{"formula": "film of Fd-3m ZnFe2O4(110) on Pnma LaScO3(001)", "xc": "r²SCAN+rVV10", "separation work [J/m²]": 2.42, "shortest film–substrate distance [angstrom]": 1.89, "interface dipole Δ [eV]": 1.45}
{"formula": "Pt(111) on In2O3(0001) (corundum structure)", "xc": "r²SCAN+rVV10 with HSE06 band edges", "Schottky barrier to the conduction band [eV]": 0.712}
{"formula": "film of Pmc21 AlInN2(010) [wurtzite (10-10)] on P3121 Se(10-10)", "xc": "r²SCAN+rVV10", "separation work [J/m²]": 0.987, "shortest film–substrate distance [angstrom]": 1.81, "interface dipole Δ [eV]": -0.336}
{"formula": "interface between HfGe and Si(110)", "xc": "r²SCAN", "interface energy [J/m²]": 0.488}
{"formula": "Sn0.03125Si0.96875/Ge0.59375Si0.40625 heterostructure, pseudomorphic on Si(110)", "xc": "HSE06 + spin-orbit coupling", "conduction band offset Ec(second layer) − Ec(first layer) [eV]": 0.161, "valence band offset Ev(first layer) − Ev(second layer) [eV]": -0.493, "computed energy gap of the first layer [eV]": 0.948, "computed energy gap of the second layer [eV]": 0.616}
{"formula": "film of I4/mmm Gd2BiO2(001) on Fm-3m NdTe(100)", "xc": "r²SCAN+rVV10", "separation work [J/m²]": 1.42, "shortest film–substrate distance [angstrom]": 3.12, "work function of the film minus that of the substrate [eV]": 1.87}
{"formula": "film of P4/mcc TaTe4(100) on R-3m SrCN2(01-12)", "xc": "r²SCAN+rVV10", "shortest film–substrate distance [angstrom]": 2.44, "interface dipole Δ [eV]": 0.836}
{"formula": "NaCl(001) (rock salt type)–Cu(001) interface", "xc": "r²SCAN+rVV10", "remark": "this method failed a lab check: a work of adhesion's change between two substrates", "ideal work of separation (W_sep) [J/m²]": 0.410, "work of adhesion (limited to the metal's work of cohesion) [J/m²]": 0.406, "equilibrium wetting angle θeq [°]": 143}